Simulation summary

Task: estimate the PBEsol result for Ba-doped tetragonal (P42/nmc) ZrO2 with Ba on 6.25% of cation sites and compensating vacancies on 3.12% of O sites (zero stress, one Zr30Ba2O62 special quasirandom structure (SQS)) (remark: the same calculation in r2SCAN+rVV10 missed its lab check; the tetragonal cell is distorted, and is tetragonal only on average).
Answer: mean static permittivity (at fixed strain) 41.5, lowest principal static permittivity (at fixed strain) 28.3, middle principal static permittivity (at fixed strain) 45.8 and highest principal static permittivity (at fixed strain) 50.4

Q: What does HSE06 band edges on the r²SCAN+rVV10 line-up give for a shorted capacitor of wurtzite AlN (0001) between Cu(001) electrodes (8 cation planes thick, fcc Cu strained to fit the film, abrupt single-domain model) (remark: this method missed its lab check; the electrode is strained by up to 6.4%)?
A: The electron barrier (interface that the polarization points away from) is 3.59 eV, the electron barrier (interface that the polarization points toward) is 2.73 eV, the hole barrier (interface that the polarization points away from) is 2.05 eV and the hole barrier (interface that the polarization points toward) is 2.92 eV.

Q: What does scalar-relativistic PBE0 give for a neutral Zr atom interacting with a neutral Tl atom in vacuum (zero of energy at infinitely separated atoms, lowest electronic state obtained) (remark: not checked against measurements)?
A: The interaction energy (0.8 Å apart) is 723.5 eV, the interaction energy (0.9 Å apart) is 442.6 eV and the interaction energy (1 Å apart) is 278.5 eV.

Q: What does HISS give for a Re dopant on a Si site in β-Si3N4 (M_tot = 2 μ_B at q = -5, M_tot = 1 μ_B at q = -6) (remark: an unsure charge correction)?
A: The mass-weighted displacement ΔQ between the charge states (-5/-6) is 1.50 amu^½ Å and the largest displacement of an atom between the charge states (-5/-6) is 0.08 Å.

Q: What does PBE0-D3(BJ)/SMD//B3LYP-D4 give for H2O2-mediated Zr–O bond scission in the ZrO2 model cluster ZrF3-OZr(OH)3 in water without cleavage of the etchant's O–O bond (with 3 extra explicit water molecules and 1 M etchant, route where the new group first attaches to the metal) (remark: this method missed its lab check; in ωB97M-V/SMD it lies below a neighboring minimum, so is no barrier from that side; includes the metal's uptake of water; the metal may hold too few waters; forms with a further bridge, which can be much lower, were left out)?
A: The Gibbs energy of the third transition state relative to the separated reactants (Zr-O forms and H transfer, 25 °C) is -81.3 kJ/mol.

Task: estimate the rev-vdW-DF2 result for atomic carbon incorporated interstitially just below the (0001)-oriented Ru surface (C: 1.7 at./nm², strongest-binding site 2.15–4.3 Å deep).
Answer: vibrational frequency of C in the fixed host (lowest of three modes) 540 cm⁻¹, vibrational frequency of C in the fixed host (middle of three modes) 637 cm⁻¹ and vibrational frequency of C in the fixed host (highest of three modes) 642 cm⁻¹

Q: What does rev-vdW-DF2 give for the Sc/Si-terminated ScSi(010) surface with a layer of adsorbed NH3 (lattice parameters c < a < b) (in-plane cell area 1.16 nm²) (remark: at best metastable in rev-vdW-DF2; the program warned about an electronic state)?
A: The work function (8.6 per nm²) is 2.51 eV and the mean Bader charge per adsorbate (8.6 per nm²) is -0.17 e.

Task: estimate the RPBE on rescaled r²SCAN geometries result for a free-standing 3.98 nm thick (0001) film of MoP (P-6m2) (25 atomic layers, both faces Mo-terminated, 300 K, current along [11-20]) (remark: not checked against measurements).
Answer: ballistic conductance per width (Fermi level shifted by -0.2 eV) 29.5 G₀/nm, ballistic conductance per width (Fermi level shifted by -0.1 eV) 30.6 G₀/nm, ballistic conductance per width (Fermi level shifted by +0.1 eV) 28.8 G₀/nm and ballistic conductance per width (Fermi level shifted by +0.2 eV) 28.0 G₀/nm

Task: estimate the r²SCAN on HSE06 geometries result for an O vacancy next to a N dopant on an O site in B4 ZnO (charge 0, spin 1/2, about Cs symmetry, nucleus: Zn with 3 O at 1.94 to 1.95 Å, with the most spin, mean of 2 alike) (remark: this charge is never the stable one; the isotropic part lacks core polarization).
Answer: isotropic ⁶⁷Zn hyperfine coupling a 103 MHz and axial ⁶⁷Zn hyperfine coupling b (A∥ = a + 2b) 6.18 MHz

Q: What does HSE06 give for H_O in low-density a-InGaZnO4 (4.75 g/cm³) (E_F = E_C, with ½O2 and ½H2 as reference states) (remark: a learned potential made the glass; not checked against measurements; some of its traps are shallow in r2SCAN, and may ionise in a larger cell)?
A: The standard deviation over sites of the formation energy (charge -1) is 0.52 eV.

Task: estimate the transition-state theory on optB88-vdW//r²SCAN+rVV10 result for the reaction AcOH* → AcOH at a full inhibitor layer of acetic acid (bound by AcOH + OH* → C2H3O2* + H2O; 3.9 per nm²) on a-Ta2O5 slab with 4.7 surface OH per nm² (A = 1.27 nm² per cell) (remark: r2SCAN+rVV10 missed its lab check on layers' densities and losses; an unconfirmed saddle; one patch of a glass that a learned potential made; the saddle may be that of another motion; the slab has a lower form; with estimated vibrations).
Answer: Arrhenius activation energy of the forward reaction (250 °C) 0.96 eV, log10 of the rate constant of the forward reaction in s⁻¹ (250 °C) 4.3 and log10 of the reverse rate constant in s⁻¹ (250 °C) 5.8

Q: What does CCSD(T)//ωB97X-D3(BJ) give for gaseous SnHF (name: fluorohydridotin) (remark: not checked against measurements)?
A: The vertical ionization energy is 9.61 eV, the adiabatic ionization energy is 9.43 eV, the vertical electron affinity is 1.05 eV, the adiabatic electron affinity is 1.14 eV and the anion vertical detachment energy is 1.19 eV.

Q: What does r²SCAN+rVV10//rev-vdW-DF2 give for CHC(C)CH(a) → CHCC(a) + CH(a) on the molybdenum (111) surface (remark: not checked against measurements)?
A: The reaction energy (each species adsorbed separately) is -0.29 eV.

Q: What does HSE06 ΔSCF on r²SCAN geometries give for an O atom (neighbours Zn at 2.08 Å (which has 4 O), In at 2.14 Å (5 O), In at 2.15 Å (5 O), In at 2.28 Å (6 O); 2.69 Å from the defect) at an O vacancy (charge 0; the missing O was bonded to 2 In and 2 Zn; nearest metals In at 1.4 Å, Zn at 1.8 Å, Zn at 2.6 Å, In at 2.6 Å and Zn at 3.1 Å) in amorphous In-Ga-Zn oxide (In:Ga:Zn = 5:1:3) (remark: not checked against measurements; a learned potential made the glass)?
A: The core-level O 1s binding-energy shift (relative to its element's mean in the defect-free film) is -0.28 eV.

Q: What does LDA on r²SCAN+rVV10 geometries give for a free-standing (001) film of 6 cation layers cut from polar orthorhombic (Pca21) Hf0.5Zr0.5O2 (polar axis c, Hf and Zr in alternate planes, at -1.5% biaxial strain, with 1 × (OH⁻ added on the positive face and H⁺ added on the negative face) per 26 Å² cell) (remark: not checked against measurements; rough, as the bare film leaves this phase)?
A: The energy change from the bare film (per pair of charges put on the faces, taking up H2O, negative if favorable) is -1.328 eV.

Task: estimate the detailed balance with unit sticking on rev-vdW-DF2 result for CH3CCH adsorbed on RhSi(011) (MnP type, b < a < c setting) with Si termination (remark: this method missed its lab check on binding energies).
Answer: log10 of the desorption rate constant in s⁻¹ (200 °C) -3.6, log10 of the desorption rate constant in s⁻¹ (300 °C) 0.1 and log10 of the desorption rate constant in s⁻¹ (400 °C) 2.7